{"formula": "thermal ALD of Ru on Ru(10-15) from Ru(EtCp)(dmpd), then O3, then H2", "case": "doses: 10 Pa for 2 s then 100 Pa for 10 s then 100 Pa for 10 s, with 5 s purges, dmpd: 2,4-dimethylpentadienyl", "xc": "a mean-field microkinetic model on RPBE//rev-vdW-DF2 (worse than guessing on published processes)", "remark": "this model missed its lab check; every site acts as a step edge in the model; the precursor already loosens a ligand as it lands; the model has no sink for the precursor's carbon, so any that stays limits growth", "lower limit of the ALD temperature window (scanned from 50 to 400 °C) [°C]": 150}